First-principles data

| Formula | Space group | System | Functional | Result |
|---|---|---|---|---|
| Zn2NCl | Pna21 | (100) surface, 9.1 Å film | PBEsol | mean distance to the nearest neighbour 1.957 Å; distance between the film's outermost nuclei 7.383 Å; shortest distance between two atoms 1.804 Å |
| Fe2Ni | I4/mmm, no. 139 | (110) facet, film 7.0 angstroms in thickness | PBE | mean distance to the nearest neighbour 2.457 Å; distance between the film's outermost nuclei 5.227 Å; shortest distance between two atoms 2.443 Å |
| Ga4AsSb3 | Cm | (010) surface, 4.3 Å film | r2SCAN | mean distance to the nearest neighbour 2.511 Å; distance between the film's outermost nuclei 2.917 Å; shortest distance between two atoms 2.399 Å |
| Ga4AlSb5 | R3m, no. 160 | (11-20) facet, film 4.3 angstroms in thickness | PBEsol | mean distance to the nearest neighbour 2.607 Å; distance between the film's outermost nuclei 2.796 Å; shortest distance between two atoms 2.600 Å |
| Sb4Te5Se | Cm | (010) surface, 8.5 Å film | PBEsol | mean distance to the nearest neighbour 2.749 Å; distance between the film's outermost nuclei 8.455 Å; shortest distance between two atoms 2.565 Å |
| WC-type tantalum(III) nitride | - | (11-20) facet, film 5.9 angstroms in thickness | r2SCAN | mean distance to the nearest neighbour 2.110 Å; distance between the film's outermost nuclei 4.196 Å; shortest distance between two atoms 2.051 Å |
| CdIn3 | P63/mmc | (0001) surface, 8.1 Å film | PBE | mean distance to the nearest neighbour 3.325 Å; distance between the film's outermost nuclei 5.482 Å; shortest distance between two atoms 3.295 Å |
| NbMo | Cmmm, no. 65 | (100) facet, film 8.1 angstroms in thickness | PBE | mean distance to the nearest neighbour 2.682 Å; distance between the film's outermost nuclei 6.338 Å; shortest distance between two atoms 2.619 Å |
| HfZr | P-6m2, no. 187 | (11-20) facet, film 11.1 angstroms in thickness | PBEsol | mean distance to the nearest neighbour 3.021 Å; distance between the film's outermost nuclei 9.256 Å; shortest distance between two atoms 2.971 Å |
| beta-GaS | P63/mmc | sheet, 2 layers | PBE+D3(BJ) | mean distance to the nearest neighbour 2.342 Å; height between the outermost atoms 12.37 Å; mean spacing of the layers 7.732 Å |
| Ag2HgSiTe4 | I-42m, no. 121 | (100) facet, film 6.3 angstroms in thickness | r2SCAN | mean distance to the nearest neighbour 2.571 Å; distance between the film's outermost nuclei 6.381 Å; shortest distance between two atoms 2.441 Å |
| MgZnTe2 | R3m, no. 160 | (11-20) facet, film 4.4 angstroms in thickness | PBEsol | mean distance to the nearest neighbour 2.599 Å; distance between the film's outermost nuclei 2.868 Å; shortest distance between two atoms 2.552 Å |
| CoPt2Ni | Pmmm, no. 47 | (110) facet, film 6.4 angstroms in thickness | PBEsol | mean distance to the nearest neighbour 2.569 Å; distance between the film's outermost nuclei 4.262 Å; shortest distance between two atoms 2.556 Å |
| nickeline (nickel monoarsenide) | P6_3/mmc, no. 194 | (11-20) facet, film 5.4 angstroms in thickness | PBEsol | mean distance to the nearest neighbour 2.322 Å; distance between the film's outermost nuclei 3.627 Å; shortest distance between two atoms 2.287 Å |
| Ba2HfO4 | I4/mmm, no. 139 | (001) facet, film 13.6 angstroms in thickness | PBE | mean distance to the nearest neighbour 2.280 Å; distance between the film's outermost nuclei 10.93 Å; shortest distance between two atoms 2.064 Å |
| LaPd2Ge2 | I4/mmm, no. 139 | (100) facet, film 8.7 angstroms in thickness | PBEsol | mean distance to the nearest neighbour 2.599 Å; distance between the film's outermost nuclei 6.841 Å; shortest distance between two atoms 2.462 Å |